crystal  space group  functional  result
Rb2PbF4  I4/mmm  r2SCAN+rVV10  computed electronic band gap 3.6 eV
BeSb2  I41/amd  r2SCAN+rVV10  ΔE_f 0.0 eV per atom
AgScP2Se6  P-31c  HSE06+D3  computed electronic band gap 2.3 eV
Ba2Cd2As3  C2/m  r2SCAN+rVV10  net spin moment 0.0 μB per atom